First-principles data

Crystal  Space group  Case  Functional  Result
Pb2SSe  R-3m  +1.5% biaxial strain in the (0001) plane  PBEsol  cell parameter a 4.308 Å; lattice parameter c 20.44 Å; mass per unit volume 7.966 g/cm³; avg. NN distance rNN 2.996 Å; shortest Se–neighbor distance in the first coordination shell 3.054 Å; longest Se–X distance (X = first-shell neighbor) 3.054 Å
Ba2ZrTiSe6  Pmm2  under an applied pressure of 6 GPa  PBE  cell parameter a 5.036 Å; length of lattice vector b 9.979 Å; lattice parameter c 5.084 Å; mass per unit volume 5.769 g/cm³; avg. NN distance rNN 2.665 Å; shortest Zr–neighbor distance in the first coordination shell 2.481 Å
WMoGeSi3  Amm2  -  PBE  cell parameter a 4.603 Å; length of lattice vector b 4.600 Å; lattice parameter c 7.968 Å; mass per unit volume 8.597 g/cm³; avg. NN distance rNN 2.622 Å; shortest Ge–neighbor distance in the first coordination shell 2.642 Å
NbWTi2O8  P2/m  -1% biaxial strain in the (010) plane  PBEsol  cell parameter a 4.704 Å; length of lattice vector b 2.916 Å; lattice parameter c 9.414 Å; mass per unit volume 6.440 g/cm³; avg. NN distance rNN 1.956 Å; shortest O–neighbor distance in the first coordination shell 1.941 Å